Formula; Symmetry; System; Theory; Remark; Result
orthorhombic NbMo2TiSe8; Pmm2, No. 25; Cl dopant on a Se site (ClSe) (next to 1 Mo and 2 Ti), 1/16 substitution; HSE06; -; density of electronic states g(E) within roughly 0.4 eV on either side of the Fermi level 0.315 states/eV per atom
tetragonal Ag3PdHf2; P4mm, No. 99; -; r2SCAN+SOC; -; density of electronic states g(E) within roughly 0.4 eV on either side of the Fermi level 0.385 states/eV per atom
hexagonal PbPdYb; P-62m, No. 189; Zr dopant on an Yb site (ZrYb), 1/9 substitution; HSEsol; doubtful; density of electronic states g(E) within roughly 0.4 eV on either side of the Fermi level 0.430 states/eV per atom
rhombohedral Ta2Nb3V2C7; R3m, No. 160; N dopant on a C site (N_C) (site 5 of 7), x_N = 14.3%; HSE06; -; density of electronic states g(E) within roughly 0.4 eV on either side of the Fermi level 0.347 states/eV per atom
TaSn2PtSe8; Pm; neutral Se vacancy (site 6 of 8), 36-atom cell; r2SCAN+D3(BJ); -; density of electronic states g(E) within roughly 0.4 eV on either side of the Fermi level 0.222 states/eV per atom
rhombohedral CrHf4N5; R-3m, No. 166; -; r2SCAN; -; "density of electronic states g(E) within roughly 0.4 eV on either side of the Fermi level 0.279 states/eV per atom; DOS spin polarization near E_F -9.56 %; maximum spin magnetic moment on a single atom 2.265 Bohr magnetons"
triclinic MoWTa2Se8; P1, No. 1; Sb dopant on a Se site (SbSe) (site 7 of 8), 1/16 substitution; HSE12; doubtful: the cells may differ in a second way, such as a distortion that only some of them made, so their differences needn't come from the stated change; density of electronic states g(E) within roughly 0.4 eV on either side of the Fermi level 0.247 states/eV per atom
tetragonal CoIrTa4; P4/mcc, No. 124; neutral Ta monovacancy (VTa), calculated in a cell of 24 atoms; r2SCAN; -; density of electronic states g(E) within roughly 0.4 eV on either side of the Fermi level 0.854 states/eV per atom
monoclinic BiCu2O4; C2/c, No. 15; -; SCAN+rVV10; -; "density of electronic states g(E) within roughly 0.4 eV on either side of the Fermi level 0.285 states/eV per atom; DOS spin polarization near E_F 70.37 %; maximum spin magnetic moment on a single atom 0.352 Bohr magnetons"
tetragonal Ru4VSc3; P4/mmm, No. 123; -; HSE12s; -; density of electronic states g(E) within roughly 0.4 eV on either side of the Fermi level 0.341 states/eV per atom
tetragonal ZnLiRuZr3; I4/mmm, No. 139; -; mBEEF; -; "density of electronic states g(E) within roughly 0.4 eV on either side of the Fermi level 0.702 states/eV per atom; enthalpy of mixing ΔH_mix from the P4/mmm end members Zr3RuZn2 and Zr3RuLi2 -37.62 meV atom⁻¹"
cubic triiron aluminide (Fe3Al); Fm-3m, No. 225; Sc dopant on a Fe site (ScFe) (next to 4 Al and 4 Fe), 1/24 substitution; LDA; -; "density of electronic states g(E) within roughly 0.4 eV on either side of the Fermi level 1.136 states/eV per atom; DOS spin polarization near E_F -9.00 %; total spin moment m_s of the cell 40.26 Bohr magnetons; maximum spin magnetic moment on a single atom 2.195 Bohr magnetons"